Compound; Symmetry; Functional; Calculated band gap [eV]
PtPdSi; F-43m; LAK; 0.00